First-principles data

crystal  space group  case  method  result  lab value
tetragonal LaZnPO  P4/nmm, #129  temperature: 300  Boltzmann equation in PET-MAD, on a structure that the potential relaxed and DFT didn't  κ_C/(κ_P + κ_C) at 300 K (phonon BTE, ML potential) 1.27 %; four-phonon scattering rate normalized to the total rate for heat-carrying phonons at 300 K (BTE with MLP force constants) 6.7 %; mean free path above which phonons carry half of the heat at 300 K (Boltzmann transport, machine-learned potential) 29.2 nm; MLIP lattice thermal conductivity in the a direction at 300 K from the phonon BTE 10.52 W m-1 K-1; MLIP-BTE κ_l ∥ b at 300 K 10.52 W m-1 K-1; lattice contribution to the c-axis thermal conductivity at 300 K from Boltzmann transport theory with a machine learning potential (MLP) 3.96 W m-1 K-1  -
orthorhombic TiOF  Pmmn, #59  -  rev-vdW-DF2  formation enthalpy -3.18 eV/atom  -
orthorhombic Ta₂O₅  Pmmn, #59  -  r2SCAN with independent particles and HSE06's gap, at long wavelengths  static birefringence Δn (IPA) 0.252; static refractive index in the independent-particle approximation 2.08  Ta2O5 (phase not stated): refractive index = 2.24 (single crystal, at 514.5 nm)
rock salt SrO  -  temperature: 300  Boltzmann equation in the hybrid HSE06  direction-averaged lattice thermal conductivity κ_lat at 300 K from the HSE06 phonon BTE 11.64 W m-1 K-1; lowest principal lattice thermal conductivity (LTC) at 300 K from an HSE06 phonon BTE calculation 11.64 W m-1 K-1; κ_L anisotropy (max/min) at 300 K from the HSE06 phonon BTE 1.00; average fractional linewidth Γ/ω at T = 300 K from the HSE06 phonon BTE 2.99 %; coherence (tunnelling) conductivity normalised to total κ_L at 300 K (HSE06 + BTE) 1.00 %  thermal conductivity = 5 W/(m K) (cubic, 293 K)
tetragonal BaCaMg  I4mm, #107  -  DFT-r2SCAN  calculated density 2.63 g/cc; atomization energy per atom 1.97 eV/atom; N(E_F) 0.83 per eV per atom  -
orthorhombic Mn₃Sn₂  Pnma, #62  (201) face  DFT-r2SCAN  vacuum work function 4.29 eV  -
tetragonal Zn₂SiSe₄  I4̄2m, #121  -  Boltzmann equation in r2SCAN+rVV10  relative coherence contribution to the lattice thermal conductivity at 300 K (BTE, r2SCAN) 1.00 %; κ_ph anisotropy ratio (max/min, 300 K, r2SCAN-BTE) 1.53; lattice thermal conductivity along the least conductive direction at 300 K (BTE, r2SCAN) 6.54 W m-1 K-1; r2SCAN Boltzmann-equation mean phonon linewidth relative to frequency at 300 K 1.00 %; lattice thermal conductivity (κ_xx + κ_yy + κ_zz)/3 at 300 K (r2SCAN, BTE) 7.69 W m-1 K-1  -
V5InC2  Immm  (012) surface  DFT-r2SCAN  specific surface energy 2.24 J/m2  -
orthorhombic MgSO₃  Pnma, #62  -  DFT-r2SCAN  B_0 95 GPa  -
tetragonal LaAgOTe  P4/nmm, #129  -  DFT-HSE06  volume 22.3 Å³/atom  -
monoclinic Rb₂Cu₉CdV₆O₂₆  Pm, #6  -  Boltzmann equation in r2SCAN+U  relative contribution of phonon coherences to the lattice thermal conductivity at 300 K (BTE, r2SCAN+U) 58.54 %; r2SCAN+U average phonon linewidth-to-frequency ratio at 300 K 7.8 %  -
rhombohedral HgZnSeS  R3m, #160  temperature: 300  Boltzmann equation in PET-MAD, on a structure that the potential relaxed and DFT didn't  Tr(κ_L)/3 at 300 K (BTE, ML interatomic potential) 1.75 W m-1 K-1; lattice contribution to the thermal conductivity at 300 K, maximum over all directions (Boltzmann transport, machine-learnt potential) 2.17 W m-1 K-1; κ_L along the lowest-κ direction at 300 K (MLIP, BTE) 0.89 W m-1 K-1; max-to-min anisotropy ratio of the phonon thermal conductivity at 300 K from BTE calculations with a machine-learned force field 2.43; Tr(κ_L)/3 of the isotope-pure crystal at 300 K from the phonon Boltzmann equation with an ML interatomic potential 1.77 W m-1 K-1; phonon ⟨Γ/ω⟩ at 300 K (MLIP, BTE) 5.10 %  -
trigonal MgZn₄O₅  P3m1, #156  (101̄0) face  DFT-r2SCAN  specific surface energy 1.20 J/m2  -
rhombohedral Ge₅Te₆  R3̄m, #166  -  Boltzmann equation in r2SCAN+rVV10  relative coherence contribution to the lattice thermal conductivity at 300 K (BTE, r2SCAN) 16.95 %; r2SCAN Boltzmann-equation mean phonon linewidth relative to frequency at 300 K 2.46 %  -
Li6Au  Cmcm  -  DFT-PBEsol  calculated density 3.12 g/cc; energy relative to the most stable decomposition products 14 meV per atom; N(E_F) 0.38 per eV per atom  -
orthorhombic Ti₃AsN  Cmcm, #63  -  DFT-r2SCAN  B_0 185 GPa  -